With r²SCAN, we obtain for a Zn atom (bonded to 4 O; 2.56 Å from the defect) at an O vacancy holding one H (charge +1; as H on metal; the missing O was bonded to 2 Ga and 1 Zn; nearest metals Zn at 2.0 Å, Ga at 2.5 Å, Ga at 3.3 Å, In at 3.6 Å and In at 3.7 Å) in amorphous InGaZnO4 of low density (4.75 g/cm³) (remark: not checked against measurements; a learned potential made the glass; includes a lasting rearrangement of the glass; without the cell's charged background, about 0.2 eV higher per unit of positive charge; with the core hole its sign may differ) a Zn 1s binding energy shift without final-state effects, relative to the Zn average in the defect-free film of 0.17 eV and a Zn 1s BE shift (initial state only, same atom, defective minus pristine) of -0.25 eV.